DFT results

OFR2 predicts that a neutral Rh vacancy in Ti5Rh3 [Im-3m] (32-atom cell) has a mean density of states in a window of roughly ±0.4 eV centred on E_F of 1.088 states/eV per atom. HSE06 hybrid DFT predicts that Co substituting for Nb in Nb3Se4 [P63/m] (1 in 12) has a mean density of states in a window of roughly ±0.4 eV centred on E_F of 0.261 states/eV per atom, a spin polarisation in the vicinity of the Fermi level of 7.51 %, a net μ_spin per cell of 1.493 μ_B and a largest single-site spin moment (m_max) of 2.015 μ_B. r2SCAN+D3(BJ)-ATM+SOC predicts that Sc2Pd9Te [P4/mmm] has a mean density of states in a window of roughly ±0.4 eV centred on E_F of 0.593 states/eV per atom. GGA-PBEsol gives a neutral Hf vacancy in ScHf2Ir9 [P4/mmm] (24-atom cell) a mean density of states in a window of roughly ±0.4 eV centred on E_F of 0.887 states/eV per atom. GGA-PBEsol gives Pb substituting for In (14-fold site) in ZrTiPd2Cu2In2 [P-4m2] (1 in 8) a mean density of states in a window of roughly ±0.4 eV centred on E_F of 0.416 states/eV per atom. r2SCAN meta-GGA predicts that Zr6MnSnPb [P-6] has a mean density of states in a window of roughly ±0.4 eV centred on E_F of 0.978 states/eV per atom and an alloy formation enthalpy from the P-62m parent compounds Zr6MnSn2 and Zr6MnPb2 of -0.374 meV/atom. r2SCAN+rVV10+SOC predicts that a substitutional Mo impurity at the vanadium site (Mo_V) in NbVCu2Ge4 [P4mm, tetragonal] (site fraction 1/4) has a mean density of states in a window of roughly ±0.4 eV centred on E_F of 0.263 states/eV per atom. DFT-LDA gives Pd13Al9 [P-3m1, trigonal] a mean density of states in a window of roughly ±0.4 eV centred on E_F of 0.316 states/eV per atom. GAM gives a substitutional Nb impurity at the Ti site (NbTi) in Ti2Ni2Ag [P4/mbm, tetragonal] (site fraction 1/12) a mean density of states in a window of roughly ±0.4 eV centred on E_F of 1.058 states/eV per atom. GGA-PBEsol gives Ta4Co3 [P6/mmm, hexagonal] a mean density of states in a window of roughly ±0.4 eV centred on E_F of 1.073 states/eV per atom. AM05 gives a substitutional Ba impurity at the Hf site (BaHf) (12-fold site) in Hf5Te4 [I4/m, tetragonal] (site fraction 1/15) a mean density of states in a window of roughly ±0.4 eV centred on E_F of 0.609 states/eV per atom. r2SCAN meta-GGA gives a substitutional Mg impurity at the Ag site (MgAg) in W4Ag [I4/m, tetragonal] (site fraction 1/5) a mean density of states in a window of roughly ±0.4 eV centred on E_F of 0.740 states/eV per atom. DFT-LDA gives TiCu4Al [Cmmm] a mean density of states in a window of roughly ±0.4 eV centred on E_F of 0.321 states/eV per atom. r2SCAN meta-GGA predicts that a neutral vacant vanadium site (Va_V) in VCr3 [P4/mmm, tetragonal] (supercell size: 32 atoms) has a mean density of states in a window of roughly ±0.4 eV centred on E_F of 0.742 states/eV per atom. optPBE-vdW predicts that neutral N in an interstitial position (N_i) in Ta4Nb2C3 [P31m, trigonal] (supercell size: 27 atoms) has a mean density of states in a window of roughly ±0.4 eV centred on E_F of 0.349 states/eV per atom. HSE06 hybrid DFT predicts that a substitutional Ga impurity at the Si site (GaSi) (3-fold site) in Hf3Cu4Si4 [C2/m, monoclinic] (site fraction 1/12) has a mean density of states in a window of roughly ±0.4 eV centred on E_F of 0.295 states/eV per atom.